Calculated properties

HSE06 ΔSCF on r²SCAN+rVV10 geometries run on amorphous Al2O3 with 7.2 F per nm², surface Al atom (bonded to 2 F and 3 O, and to Cl of the adsorbate; 3.3 Å below the adsorbate-free surface's top heavy atom) beside intact adsorbed TiCl4, coverage 0.90 per nm² (remark: its lab check passed, but had no case like this; one small patch, and a learned potential made the glass; the surface is metastable, as it has a lower form; partly dissociated, with a bond stretched by over 18%; a bond of the surface opens) finished: core-level Al 2p3/2 binding-energy shift (relative to the substrate's own line) = 0.47 eV